First-principles data

crystal; space group; theory; result
CsReO₂Cl₄; P2₁/c, monoclinic; r²SCAN; "elastic constant C44 4.4 GPa; elastic constant C55 3.4 GPa; elastic constant C66 5.5 GPa; elastic constant C15 -1.3 GPa; elastic constant C25 -1.7 GPa; elastic constant C35 -1.1 GPa"
WP2; C2/m; r²SCAN; "elastic constant C44 120 GPa; elastic constant C55 133 GPa; elastic constant C66 122 GPa; elastic constant C15 -18.5 GPa; elastic constant C25 -4.9 GPa; elastic constant C35 13.8 GPa"
Ca2YPd3; Cmmm; r²SCAN; "elastic constant C44 24.7 GPa; elastic constant C55 24.9 GPa; elastic constant C66 30.4 GPa"
FePd₆Au₂; C2/m, monoclinic; r²SCAN; "elastic constant C11 252 GPa; elastic constant C12 160 GPa; elastic constant C13 123 GPa; elastic constant C22 212 GPa; elastic constant C23 157 GPa; elastic constant C33 256 GPa"
La₃Cu₄Al₄; I-43m, cubic; r²SCAN; "elastic constant C11 139 GPa; elastic constant C12 44.6 GPa; elastic constant C44 22.3 GPa"
La₄Cu₄O₄Se₃S; P4mm, tetragonal; r²SCAN; "elastic constant C11 153 GPa; elastic constant C12 65.1 GPa; elastic constant C13 57.6 GPa; elastic constant C33 103 GPa; elastic constant C44 34.8 GPa; elastic constant C66 62.4 GPa"
C₁₄H₂₀CuN₄O₁₂Zn; P-1, triclinic; r2SCAN+rVV10; "elastic constant C45 -0.9 GPa; elastic constant C46 2.5 GPa; elastic constant C56 -0.4 GPa"
Ca2Mg5Si8O22(OH)2; C2/m; r²SCAN; elastic constant C46 1.7 GPa
Ba₂Cu₂ThS₅; C2/m, monoclinic; r²SCAN; "elastic constant C11 77.0 GPa; elastic constant C12 37.8 GPa; elastic constant C13 40.4 GPa; elastic constant C22 114 GPa; elastic constant C23 22.6 GPa; elastic constant C33 89.7 GPa"
KSmP₄O₁₂; C2/c, monoclinic; r²SCAN; elastic constant C46 8.0 GPa
SrNiPdIn₅; Imm2, orthorhombic; r²SCAN; "elastic constant C11 102 GPa; elastic constant C12 49.0 GPa; elastic constant C13 32.4 GPa; elastic constant C22 119 GPa; elastic constant C23 57.9 GPa; elastic constant C33 99.8 GPa"
Sr₃Ir₄Ge₄; I-43m, cubic; r²SCAN; "elastic constant C11 196 GPa; elastic constant C12 84.5 GPa; elastic constant C44 45.4 GPa"
TbRhGe; Pnma, orthorhombic; r²SCAN; "elastic constant C44 76.6 GPa; elastic constant C55 54.3 GPa; elastic constant C66 66.1 GPa"
NbMoO₄; Cmmm, orthorhombic; r2SCAN+U; "elastic constant C44 54.1 GPa; elastic constant C55 138 GPa; elastic constant C66 22.8 GPa"
Mn₂(SO₄)(OH)₂; C2/c, monoclinic; r2SCAN+U; "elastic constant C11 134 GPa; elastic constant C12 53.8 GPa; elastic constant C13 60.0 GPa; elastic constant C22 115 GPa; elastic constant C23 63.5 GPa; elastic constant C33 118 GPa"
SrYAg2; P4/mmm; r²SCAN; "elastic constant C11 64.0 GPa; elastic constant C12 38.0 GPa; elastic constant C13 32.1 GPa; elastic constant C33 75.1 GPa; elastic constant C44 18.5 GPa; elastic constant C66 25.6 GPa"
Au₃Sn₂Ge₂; C2/m, monoclinic; r²SCAN; "elastic constant C11 100 GPa; elastic constant C12 42.7 GPa; elastic constant C13 52.6 GPa; elastic constant C22 117 GPa; elastic constant C23 84.2 GPa; elastic constant C33 105 GPa"
LiAsSe2; Cc; r²SCAN; "elastic constant C44 11.0 GPa; elastic constant C55 19.1 GPa; elastic constant C66 12.5 GPa; elastic constant C15 0.6 GPa; elastic constant C25 0.5 GPa; elastic constant C35 -8.4 GPa"
Bi₆MgO₄(AsO₄)₄; P-1, triclinic; r²SCAN; "elastic constant C24 5.7 GPa; elastic constant C25 0.8 GPa; elastic constant C26 -0.2 GPa; elastic constant C34 12.6 GPa; elastic constant C35 -7.2 GPa; elastic constant C36 7.8 GPa"
Ga₅Al₂; P4/mbm, tetragonal; r²SCAN; "elastic constant C11 79.6 GPa; elastic constant C12 58.1 GPa; elastic constant C13 52.7 GPa; elastic constant C33 99.1 GPa; elastic constant C44 22.7 GPa; elastic constant C66 9.8 GPa"
WCrIr6; P-6m2; r²SCAN; "elastic constant C11 643 GPa; elastic constant C12 204 GPa; elastic constant C13 188 GPa; elastic constant C33 657 GPa; elastic constant C44 148 GPa"
LaRuRh2B; P4/mmm; r²SCAN; "elastic constant C11 328 GPa; elastic constant C12 100 GPa; elastic constant C13 108 GPa; elastic constant C33 334 GPa; elastic constant C44 72.7 GPa; elastic constant C66 49.3 GPa"
Pt₃CrTe₈; C2/m, monoclinic; r2SCAN+rVV10; "elastic constant C44 46.6 GPa; elastic constant C55 24.4 GPa; elastic constant C66 23.0 GPa; elastic constant C15 -0.7 GPa; elastic constant C25 -15.3 GPa; elastic constant C35 13.1 GPa"
Zr₅TaRu₄; P4/mmm, tetragonal; r²SCAN; "elastic constant C11 330 GPa; elastic constant C12 106 GPa; elastic constant C13 111 GPa; elastic constant C33 287 GPa; elastic constant C44 73.1 GPa; elastic constant C66 66.8 GPa"
Ba₂Pt₃Ga; Pmm2, orthorhombic; r²SCAN; "elastic constant C11 119 GPa; elastic constant C12 44.4 GPa; elastic constant C13 84.8 GPa; elastic constant C22 80.7 GPa; elastic constant C23 42.4 GPa; elastic constant C33 132 GPa"
HoWO₄Cl; C2/m, monoclinic; r²SCAN; "elastic constant C44 16.9 GPa; elastic constant C55 37.1 GPa; elastic constant C66 2.7 GPa; elastic constant C15 10.0 GPa; elastic constant C25 -1.0 GPa; elastic constant C35 -4.7 GPa"
CaNiRuGe2; I-4m2; r²SCAN; "elastic constant C11 196 GPa; elastic constant C12 77.2 GPa; elastic constant C13 68.4 GPa; elastic constant C33 153 GPa; elastic constant C44 63.6 GPa; elastic constant C66 84.0 GPa"
MgPd₆In₈; R-3, rhombohedral; r²SCAN; "elastic constant C11 151 GPa; elastic constant C12 76.2 GPa; elastic constant C13 68.4 GPa; elastic constant C33 205 GPa; elastic constant C44 42.6 GPa; elastic constant C14 -0.2 GPa"
La₂MnIr₂; Immm, orthorhombic; r²SCAN; "elastic constant C11 150 GPa; elastic constant C12 70.0 GPa; elastic constant C13 83.7 GPa; elastic constant C22 151 GPa; elastic constant C23 62.4 GPa; elastic constant C33 149 GPa"
Ca₄Mg; C2/m, monoclinic; r²SCAN; "elastic constant C44 17.3 GPa; elastic constant C55 9.6 GPa; elastic constant C66 16.7 GPa; elastic constant C15 9.8 GPa; elastic constant C25 0.3 GPa; elastic constant C35 -9.7 GPa"
Au₃Al; C2/m, monoclinic; r²SCAN; "elastic constant C11 156 GPa; elastic constant C12 111 GPa; elastic constant C13 121 GPa; elastic constant C22 150 GPa; elastic constant C23 143 GPa; elastic constant C33 157 GPa"
Sc₆As₅P; C2/m, monoclinic; r²SCAN; "elastic constant C11 172 GPa; elastic constant C12 48.2 GPa; elastic constant C13 59.8 GPa; elastic constant C22 172 GPa; elastic constant C23 60.1 GPa; elastic constant C33 160 GPa"